DFT results

With r2SCAN+rVV10, we obtain for the ligand transfer F* + SiCl3(CH3) → Cl* + SiFCl2(CH3), which hands Cl to a top Al atom (originally bonded to 3 O and 3 F) on fluorinated α-Al2O3(0001), with 15.3 F per nm² (1.37 nm² cell) (remark: this method missed its lab check on barriers; a higher saddle may lie on the way; a surface atom is also pulled from its site) an activation energy from the adsorbed state of 3.06 eV, a saddle-point energy relative to the separated reactants of 2.73 eV, a reverse barrier from the adsorbed products of 1.02 eV and an E_a,overall (largest rise from any state to a later one, incl. desorption) of 3.06 eV.
Calculations on the reaction C5HF6O2* + H2O → Hhfac + OH* at a full inhibitor layer of hexafluoroacetylacetone (enol) (bound by Hhfac + NH2* → C5HO2F6* + NH3; 1.7 per nm²) on amorphous Si3N4 with 4.3 NH2 and 4.3 NH per nm² (1.16 nm² cell) with r2SCAN+rVV10 (remark: this method missed its lab check on layers' densities and losses; its edge-sharing tetrahedra may be unusually reactive; one patch of a glass that a learned potential made; the slab has a lower form) yield an activation barrier from the adsorbed state of 1.12 eV, a ΔE‡ relative to the separated reactants of 0.75 eV, a reaction energy from the separated reactants to the adsorbed products of -0.73 eV, an overall reaction energy, separated reactants to separated products of 0.18 eV and a desorption energy E_des of the gas-phase product of 0.91 eV.
With optB88-vdW//r2SCAN+rVV10, we obtain for the reaction CF3C2H4SH → C3H4F3S* + H* (by C-H scission, with the H going to the surface's N) on pristine TiN(100) (in-plane cell area 1.16 nm²) (remark: r2SCAN+rVV10 missed its lab check on barriers) an activation barrier from the adsorbed state of 0.98 eV and a ΔE‡ relative to the separated reactants of 0.01 eV.
With RPBE//r2SCAN+rVV10, we obtain for the etch step (*Ge)(*Si)SiF2 + HF(g) → (*Si)SiF3 + *GeH (HF breaking the Si-Ge back bond; once the site has reacted with 1 F2) on Si₀.₅Ge₀.₅(100)-(2×1) with one F per dimer atom (starting bonds around one Si of the site, in Å: r(Si–F) = 1.59 and 1.59, r(Si–Si) = 2.34, r(Si–Ge) = 2.38, lateral cell area 1.22 nm²) (remark: r2SCAN+rVV10 missed its lab check on barriers; one random arrangement of the alloy) an activation energy from the adsorbed state of 1.44 eV, a saddle-point energy relative to the separated reactants of 1.36 eV and an E_a,rev of 1.80 eV.
Calculations on the reaction NH3(g) → NH2* + H* (dissociative adsorption) at neighbouring atoms of two dimers in one row (bare Ge and bare Ge) on clean Ge(001)-2×1 (2.56 nm² cell) with RPBE//r2SCAN+rVV10 (remark: r2SCAN+rVV10 missed its lab check on barriers) yield an activation energy from the adsorbed state of 1.32 eV, a ΔE_TS with reactants at infinite separation as reference of 0.66 eV and a reverse reaction barrier of 0.81 eV.
With HSE06-D3(BJ)//r2SCAN+rVV10, we obtain for the reaction AcOH → OAc* + H* (by O-H scission; AcOH = acetic acid) on Cu₂O(100) with 5.6×10¹⁴ cm⁻² bridging OH (copper native oxide model) (in-plane cell area 1.43 nm²) (remark: r2SCAN+rVV10 missed its lab check on barriers) an activation barrier from the adsorbed state of 0.49 eV and a ΔE‡ relative to the separated reactants of -0.40 eV.
With RPBE//r2SCAN+rVV10, we obtain for the reaction In (second layer) + Si (top layer) → In (top layer) + Si (second layer) (direct exchange between the top two layers; the two bonded atoms swap places directly, with no adatom or vacancy to help) on adsorbate-free Si(001)-(2×1) strained biaxially by +1.5% in the surface plane (in-plane supercell area 2.44 nm²) (remark: not checked against measurements) an E_act of 0.87 eV and a reverse reaction barrier of 1.45 eV.
With rev-vdW-DF2//r2SCAN+rVV10, we obtain for the etch step (*O)3SiF + HF(g) + iPrOH(g) → (*O)2SiF2 + *OH + CH3(CH(CH3)(OH))(g) (HF breaking the Si-O back bond, with iPrOH as the proton's relay) on α-cristobalite SiO2(101) with 4.9 single silanols per nm² (1.63 nm² cell) (remark: r2SCAN+rVV10 missed its lab check on barriers; a higher saddle may lie on the way; a lower path may exist) an activation energy from the adsorbed state of 1.40 eV, a saddle-point energy relative to the separated-reactant asymptote of 0.02 eV and a reverse barrier from the adsorbed products of 0.57 eV.
With RPBE//r2SCAN+rVV10, we obtain for the reaction H(g) + H* → H2(g) (abstraction by a radical) at a surface N adatom on N-adatom 2×2 surface of InN(0001), covered with H (in-plane supercell area 1.30 nm²) (remark: r2SCAN+rVV10 missed its lab check on barriers) an activation energy from the adsorbed state of 0.12 eV, a ΔE_TS with reactants at infinite separation as reference of 0.17 eV, a reverse barrier from the adsorbed products of 0.18 eV and an E_a,overall incl. desorption (largest energy increase from any state to a later one) of 0.17 eV.
Calculations on the reaction Si-O + HF → Si-F + H-O of one molecule with one Si-O bond in non-crystalline SiO₂ with 1 mol of OH per 6 mol of Si (simulation cell Si₃₆O₇₅H₆) (for one 1.64 Å Si–O bond chosen for its low-energy transition state, attacked Si coordinated by 4 O, leaving O by 2 Si, Si–O–Si angle 120°) with r2SCAN on r2SCAN+rVV10 geometries (remark: barely checked against measurements; the glass is a bond-switching model; probably about 0.2 eV too low, to judge by coupled cluster on molecules) yield an E_a (from the molecule's lowest state next to the bond) of 1.03 eV.
With ωB97M-V//r2SCAN+rVV10, we obtain for the etch step (*Si)3SiF + HF(g) + H2O(g) → (*Si)2SiF2 + *SiH + H2O(g) (HF breaking the Si-Si back bond, with H2O as the proton's relay) on H-terminated Si(111) with one H per top-layer Si atom (1.15 nm² slab cell) (remark: r2SCAN+rVV10 missed its lab check on barriers; a lower path may exist; other bonds change too) an activation energy from the adsorbed state of 2.18 eV, a saddle-point energy relative to the separated reactants of 1.42 eV and a reverse barrier from the adsorbed products of 2.27 eV.
Calculations on the reaction RuCp2 → Ru(C5H5)* + C5H5* (RuCp2 = bis(cyclopentadienyl)ruthenium) on hydroxylated m-ZrO₂(-111) slab carrying 4.5 bridging OH per nm² (in-plane cell area 1.33 nm²) with ωB97M-V//r2SCAN+rVV10 (remark: r2SCAN+rVV10 missed its lab check on barriers; the saddle may be that of another motion) yield an activation barrier from the adsorbed state of 2.40 eV and a ΔE‡ relative to the separated reactants of 1.45 eV.
With r2SCAN+rVV10, we obtain for the reaction MoO2Cl2 → MoO2Cl2* (between the inhibitors) at a full inhibitor layer of pyridine (bound by pyridine → C5H4N* + H*; 3.8 per nm²) on bare (001) face of TiSi₂ in the C54 structure (Strukturbericht notation) (in-plane cell area 1.57 nm²) (remark: not checked against measurements; a lower path may exist; the adsorbed precursor is ionized, so this holds only at about one per cell; the slab has a lower form; the top may be a constrained point on the way into the layer) an activation barrier from the adsorbed state of 0.21 eV.
Calculations on the reaction HfCp2Cl2 → HfC10H8Cl* + H* + H* + Cl* (in which further bonds part too; HfCp2Cl2 = dichlorobis(cyclopentadienyl)hafnium) on bare W(110) (1.13 nm² cell) with optB88-vdW//r2SCAN+rVV10 (remark: r2SCAN+rVV10 missed its lab check on barriers; other bonds change too; the adsorbed molecule has a nearly broken bond; the saddle covers only part of the step; the saddle may be that of another motion) yield an activation barrier from the adsorbed state of 0.05 eV.
Calculations on the ligand transfer F* + SnCl4 → Cl* + SnFCl3, which hands Cl to a top Ga atom (originally bonded to 3 F and 2 O) on fluorinated β-Ga₂O₃(010) with 11.6×10¹⁴ F/cm² (1.37 nm² slab cell) with RPBE//r2SCAN+rVV10 (remark: r2SCAN+rVV10 missed its lab check on barriers; a higher saddle may lie on the way; a lower path may exist; the barrier may be largely the molecule's release from another site; the surface is metastable, as it has a lower form) yield an activation energy from the adsorbed state of 0.78 eV, a saddle-point energy relative to the separated reactants of 0.92 eV, a reverse barrier from the adsorbed products of 0.75 eV and an E_a,overall (largest rise from any state to a later one, incl. desorption) of 0.92 eV.
With HSE06-D3(BJ)//r2SCAN+rVV10, we obtain for the reaction N-H* + MoOF4 → N-MoF4(OH)* on AlN(0001), with NH2 on three in four of the top Al atoms and NH3 on the rest (1.00 nm² cell) (remark: r2SCAN+rVV10 missed its lab check on barriers; a lower path may exist; includes a surface proton's move; other bonds change too; the polar slab has an unscreened field) an activation barrier from the adsorbed state of 0.75 eV.
With PBE0-D3(BJ) on r2SCAN+rVV10 geometries, we obtain for the reaction Nb-O + H2O → Nb-OH + H-O of one molecule with one Nb-O bond in glassy Nb₂O₅ (breaking one 1.86 Å bond picked so that both TS and product lie low in energy, where the target Nb has 5 bonds to O and the outgoing O has 2 to Nb meeting at 110°) (remark: barely checked against measurements; a learned potential made the glass; other bonds change too; probably about 0.2 eV too low, to judge by coupled cluster on molecules; the search is unsure in glasses with a metal; the attacked bond doesn't fully break) an E_a (from the molecule's lowest state next to the bond) of 0.76 eV.
With optB88-vdW//r2SCAN+rVV10, we obtain for the reaction TiCl4 → TiCl3* + Cl* on bare Co(0001) (0.84 nm² cell) (remark: r2SCAN+rVV10 missed its lab check on barriers) an activation barrier from the adsorbed state of 0.23 eV and a ΔE‡ relative to the separated reactants of -2.10 eV.
With r2SCAN+rVV10, we obtain for the etch step *TiF + *O + HF(g) + HF(g) → *TiF-F + *O-H + HF(g) (HF splitting its H-F bond over TiF and O, with a second HF as the proton's relay) on F-terminated rutile TiO₂(110) with terminal and bridging fluorine densities of 5.2 and 5.2 nm⁻², respectively (1.15 nm² slab cell) (remark: not checked against measurements; sensitive to the slab's thickness; the surface is metastable, as it has a lower form) an activation energy from the adsorbed state of 1.24 eV, a saddle-point energy relative to the separated reactants of 0.50 eV and a reverse barrier from the adsorbed products of 0.30 eV.
Calculations on the reaction C-H* + MoO2Cl2 → C-MoO2Cl* + HCl (ligand exchange on a hydrogen-ended surface) on diamond(111), with one H on each top C atom (in-plane supercell area 0.88 nm²) with RPBE//r2SCAN+rVV10 (remark: not checked against measurements) yield an activation energy from the adsorbed state of 3.95 eV, a ΔE_TS with reactants at infinite separation as reference of 4.05 eV, a reverse barrier from the adsorbed products of 1.66 eV and an E_a,overall incl. desorption (largest energy increase from any state to a later one) of 4.05 eV.
Calculations on the reaction O-H* + Si2Cl6 → O-Si(SiCl3)Cl2* + HCl (first ligand exchange; SiCl3 = trichlorosilyl) on bixbyite-structure In₂O₃(111) surface hydroxylated with 3.4 bridge-bonded OH per nm² (in-plane supercell area 1.78 nm²) with RPBE//r2SCAN+rVV10 (remark: r2SCAN+rVV10 missed its lab check on barriers; other bonds change too) yield an activation energy from the adsorbed state of 0.64 eV, a ΔE_TS with reactants at infinite separation as reference of 0.83 eV and an E_a,overall incl. desorption (largest energy increase from any state to a later one) of 0.83 eV.
Calculations on the reaction Si-O + H2O → Si-OH + H-O of one molecule with one Si-O bond in glassy La₂Si₂O₇ (averaged over 3 representative bonds) with r2SCAN+rVV10 (remark: barely checked against measurements; a learned potential made the glass; probably about 0.2 eV too low, to judge by coupled cluster on molecules; the search is unsure in glasses with a metal; at some sites the attacked bond doesn't fully break; a higher saddle may lie on the way; at some sites a higher saddle may lie on the way; at some sites it includes the molecule's move from another atom, where it may react more easily) yield an E_a (from the molecule's lowest state next to the bond) of 1.34 eV.
Calculations on the reaction Mo(CO)6 → Mo(CO)5* + CO* (dissociative adsorption) on bare Mo(110) (1.12 nm² cell) with RPBE//r2SCAN+rVV10 (remark: r2SCAN+rVV10 missed its lab check on barriers; a higher saddle may lie on the way; the saddle covers only a later part of the step) yield a barrier height with respect to the start of the path of 0.01 eV, a ΔE_TS with reactants at infinite separation as reference of -2.20 eV and a reverse reaction barrier of 0.26 eV.
Calculations on the reaction Al(CH3)3(g) + NH2* → NH(Al(CH3)2)* + CH4(g) (exchange with a surface group; the two bonds swap partners) at a surface Ga atom on otherwise clean (10-10)-oriented GaN surface (N-H at a neighbouring site, 1.32 nm² periodic surface cell) with HSE06-D3(BJ)//r2SCAN+rVV10 (remark: not checked against measurements) yield an activation energy from the adsorbed state of 1.80 eV, a ΔE_TS with reactants at infinite separation as reference of -0.62 eV and a reverse barrier from the adsorbed products of 1.48 eV.
Calculations on the ligand transfer F* + AlH(CH3)2 → H* + AlF(CH3)2, which hands H to a top Zr atom (originally bonded to 6 F) on (100) face of β-ZrF₄ (1.54 nm² slab cell) with HSE06-D3(BJ)//r2SCAN+rVV10 (remark: r2SCAN+rVV10 missed its lab check on barriers; a higher saddle may lie on the way; a lower path may exist) yield an activation energy from the adsorbed state of 0.65 eV, a saddle-point energy relative to the separated reactants of -1.14 eV, a reverse barrier from the adsorbed products of 0.35 eV and an E_a,overall (largest rise from any state to a later one, incl. desorption) of 2.26 eV.
Calculations on the reaction Si-F + HBr → Si-Br + HF of one molecule with one Si-F bond in fluorosilicate glass (SiOF) with 7% F (modelled as Si36F8O68) (at the bond with the lowest transition state found) with r2SCAN on r2SCAN+rVV10 geometries (remark: barely checked against measurements; the glass is a bond-switching model; probably about 0.2 eV too low, to judge by coupled cluster on molecules) yield an E_a (from the molecule's lowest state next to the bond) of 1.85 eV.